Simulation summary

Formula & Case & Method & Remark & Computed average energy of the spin-majority Sn p gap state, referenced to the valence-band maximum [eV] & Computed minimum energy of the majority-spin Sn p impurity band in the band gap, measured from the valence-band edge [eV] & Computed top of the majority-spin Sn p impurity band in the band gap, measured from the valence band maximum [eV] & Electron occupancy of the spin-up (majority) Sn p level in the gap [%] & Fraction on the tin atom of the majority-spin Sn p level in the gap [%] \\
\hline
heavily tin-doped GaN (P63mc, 2.78% of the nitrogen replaced, 1.2×10²¹ dopant atoms/cm³) & periodic array of neutral dopants, at the undoped r2SCAN lattice, no spin-orbit coupling & r²SCAN & not checked against measurements & 1.31 & 0.88 & 1.73 & 100 & 34 \\